First-principles data

formula, space group, system, theory, remark, result
Au_Mo defect in a free-standing 2H-MoSe2 monolayer, -, -, rev-vdW-DF2, such values missed their lab check, (0/-1) charge transition level below the CBM 0.58 eV; (-1/-2) charge transition level below the CBM -0.44 eV
Ti2AlN, P6_3/mmc, "bound C–vacancy pair, with the vacancy on the Ti site,, C neighbors: 3 Al + 3 Ti, incl. vacancy formation energy, μ(C) = μ(diamond), μ(Ti) = μ(elemental Ti)", r2SCAN, not checked against measurements; a site further from the vacancy may bind it more, solution energy without ZPE correction 4.67 eV
electron ionization of gaseous Cr(CO)5(PH3) with neutral loss of Cr(CO)5 to leave PH3⁺ and 2 free electrons, -, -, PBE0-D3(BJ)//ωB97X-D3(BJ), not checked against measurements, 0 K thermochemical limit for the reaction 11.31 eV
single Co adatom at a close-packed step of Mo(110), -, -, transition-state theory on PBEsol with r2SCAN+rVV10's prefactor, the same calculation in r2SCAN+rVV10 missed its lab check on barriers; functionals disagree on its spin, Γ_hop per path on the terrace at 25 °C 670 s⁻¹; Γ_hop per path on the terrace at 100 °C 56000 s⁻¹; Γ_hop per path on the terrace at 250 °C 8.7e+06 s⁻¹; Γ_hop per path on the terrace at 400 °C 1.4e+08 s⁻¹